DFT results

PET-OMat-S (machine-learned potential) run on Au2InSb in Pm (remark: doubtful: it relaxed to a cell whose proportions differ from the given one's by over 8%) finished: mixing energy relative to AuSb and AuIn in the P21/m structure = 9.456 meV/atom
RPA@r²SCAN run on Au4InSb3 in Cm (remark: doubtful: it includes the strain energy of another functional's geometry) finished: mixing energy relative to AuSb and AuIn in the P21/m structure = 5.402 meV/atom